{"compound": "CaCuP₄O₁₂", "space_group": "No. 15", "method": "DFT-r2SCAN", "maximum altermagnetic spin splitting [eV]": 0.04, "mean altermagnetic spin-splitting energy ⟨ΔE⟩ [eV]": 0.010, "E(lowest non-altermagnetic order) − E(lowest altermagnetic order) [meV per magnetic atom]": 0.0}